When ScTlGeCl6 (11-20) (#149) (13.4 Å thick) is calculated with LDA, the conduction band minimum below the vacuum level is 3.69 eV.
We ran GGA-PBEsol on Li3Ba2TaN4 (001) (#15) (9.6 Å thick) and found that its conduction band minimum below the vacuum level is 1.06 eV.
When the (11-20) surface of La2PdNiSb2 (P-6m2) (4.5 Å film) is calculated with r²SCAN, the conduction band minimum below the vacuum level is 3.56 eV.
We ran GAM on CsHIF7 (100) (#2) (10.2 Å thick) and found that its conduction band minimum below the vacuum level is 2.94 eV.
When CsAgBr2 (001) (#129) (10.1 Å thick) is calculated with PBEsol+D3(BJ), the conduction band minimum below the vacuum level is 3.19 eV.
When a sheet of Pt4S3Se5 (Cm) (1 layer) is calculated with HISS (remark: doubtful), the conduction band minimum below the vacuum level is 3.93 eV.
When a sheet of Tl2O (#166) (2 monolayers) is calculated with r²SCAN+rVV10, the conduction band minimum below the vacuum level is 3.80 eV.
We ran r²SCAN+D3(BJ) on the (100) surface of FrNa2AsS4 (I-42m) (10.8 Å film) and found that its conduction band minimum below the vacuum level is 3.27 eV.